(11-20)-oriented trigonal C2Ge2Pb3Sn surface (space group P3m1, no. 156), 10.3 Å slab by PET-OMAD-S (machine-learned potential) → surface energy per unit area 0.57 J/m2
As4I4Ir3Rh, two-dimensional crystal by LDA → DOS near E_F (about ±0.4 eV) 0.589 states/eV per atom
rhombohedral C (space group R-3m, no. 166), neutral lithium in an interstitial position (Li_i), relative to the pure elements, supercell of 36 atoms by rVV10 (remark: doubtful) → formation energy E_f -0.48 eV
hexagonal WSi2 (space group P6422), (0001) surface, 4.4 Å film by PBE → work function 4.44 eV [expt.: WSi2 (I4/mmm): work function = 4.62 eV]